DFT results

[PET-OMat-S (machine-learned potential)] NiCuZnAl [F-43m]: lowest optical-branch frequency at the BZ center (negative for an imaginary mode) = 147.9 cm⁻¹
[PET-OMat-S (machine-learned potential)] MnFe4 [I4/mmm]: lowest optical-branch frequency at the BZ center (negative for an imaginary mode) = 166.6 cm⁻¹
[MEAM (force field)] Fe6Co [R-3m]: lowest optical-branch frequency at the BZ center (negative for an imaginary mode) = 138.0 cm⁻¹
[PET-OMAD-S (machine-learned potential)] CaZr4Zn5 [P4/mmm]: lowest optical-branch frequency at the BZ center (negative for an imaginary mode) = 52.94 cm⁻¹
[MACE-MPA-0 (machine-learned potential)] Ni5Sn [Cmmm]: lowest optical-branch frequency at the BZ center (negative for an imaginary mode) = 121.8 cm⁻¹
[GGA-PBEsol] Sc4ZrRh5 [P4/mmm]: lowest optical-branch frequency at the BZ center (negative for an imaginary mode) = 53.95 cm⁻¹
[GGA-PBEsol] Sc3Hf2NbN6 [C2/m]: lowest optical-branch frequency at the BZ center (negative for an imaginary mode) = 149.8 cm⁻¹
[GGA-PBEsol] MgCu5 [C2/m]: lowest optical-branch frequency at the BZ center (negative for an imaginary mode) = 123.0 cm⁻¹
[PET-OMAD-S (machine-learned potential)] Mo3GeSi5 [Imm2]: lowest optical-branch frequency at the BZ center (negative for an imaginary mode) = 162.3 cm⁻¹
[GGA-PBEsol] BaAuGa2 [Cmcm]: lowest optical-branch frequency at the BZ center (negative for an imaginary mode) = 53.19 cm⁻¹
[PET-MAD-S 1.6+D3(BJ) (machine-learned potential)] In3SeF7 [P3m1]: lowest optical-branch frequency at the BZ center (negative for an imaginary mode) = 51.25 cm⁻¹
[GGA-PBEsol] Pd3NiSb8 [R-3]: lowest optical-branch frequency at the BZ center (negative for an imaginary mode) = 60.37 cm⁻¹
[PET-OMat-S (machine-learned potential)] Au2Zn2Al [Cmc2_1]: lowest optical-branch frequency at the BZ center (negative for an imaginary mode) = 31.32 cm⁻¹
[EAM (force field)] Fe5NiAl6 [Cmmm]: lowest optical-branch frequency at the BZ center (negative for an imaginary mode) = 67.85 cm⁻¹
[MACE-MPA-0 (machine-learned potential)] TaMoN2 [P-3m1]: lowest optical-branch frequency at the BZ center (negative for an imaginary mode) = 116.3 cm⁻¹
[SevenNet-l3i5 (machine-learned potential)] Ba2BiI [R-3m] (remark: doubtful: it relaxed to a cell whose proportions differ from the given one's by over 8%): lowest optical-branch frequency at the BZ center (negative for an imaginary mode) = 47.39 cm⁻¹
[GGA-PBEsol] Ta5Rh [P4/mmm]: lowest optical-branch frequency at the BZ center (negative for an imaginary mode) = 73.37 cm⁻¹
[GGA-PBEsol] NbRh4Al5 [P4/mmm]: lowest optical-branch frequency at the BZ center (negative for an imaginary mode) = 78.28 cm⁻¹
[MACE-MPA-0 (machine-learned potential)] Sc4Pt2CuZn [R-3m]: lowest optical-branch frequency at the BZ center (negative for an imaginary mode) = 45.55 cm⁻¹
[PET-OMat-S (machine-learned potential)] BaMgAuZn [R3m]: lowest optical-branch frequency at the BZ center (negative for an imaginary mode) = 55.19 cm⁻¹
[PET-MAD-S 1.6 (machine-learned potential)] Pd4AuIn [C2/m]: lowest optical-branch frequency at the BZ center (negative for an imaginary mode) = 91.94 cm⁻¹
[r²SCAN] Co7Pt3 [C2/m]: lowest optical-branch frequency at the BZ center (negative for an imaginary mode) = 79.63 cm⁻¹
[GGA-PBEsol] Zn2GaNO2 [Cmc2_1]: lowest optical-branch frequency at the BZ center (negative for an imaginary mode) = 102.4 cm⁻¹
[PET-OMat-S (machine-learned potential)] NbFe2In [Fm-3m]: lowest optical-branch frequency at the BZ center (negative for an imaginary mode) = 178.9 cm⁻¹
[PET-MAD-S 1.6 (machine-learned potential)] Tl2S2Te [Cmc21]: lowest optical-branch frequency at the BZ center (negative for an imaginary mode) = 23.69 cm⁻¹
[GGA-PBEsol] CoCu4 [R-3m]: lowest optical-branch frequency at the BZ center (negative for an imaginary mode) = 72.84 cm⁻¹
[SevenNet-l3i5 (machine-learned potential)] CaLaAsSe [R3m]: lowest optical-branch frequency at the BZ center (negative for an imaginary mode) = 90.48 cm⁻¹
[PET-OMat-S (machine-learned potential)] Y6GaTe5 [C2/m]: lowest optical-branch frequency at the BZ center (negative for an imaginary mode) = 48.61 cm⁻¹
[MACE-MPA-0 (machine-learned potential)] Au13Cu2 [P-1]: lowest optical-branch frequency at the BZ center (negative for an imaginary mode) = 34.13 cm⁻¹
[GGA-PBEsol] La3NPBi [P2_1/m]: lowest optical-branch frequency at the BZ center (negative for an imaginary mode) = 39.96 cm⁻¹
[GGA-PBEsol] CuGaAl [P4/nmm]: lowest optical-branch frequency at the BZ center (negative for an imaginary mode) = 114.2 cm⁻¹
[PET-OMat-S (machine-learned potential)] ScPd7As2 [I4/mmm]: lowest optical-branch frequency at the BZ center (negative for an imaginary mode) = 66.57 cm⁻¹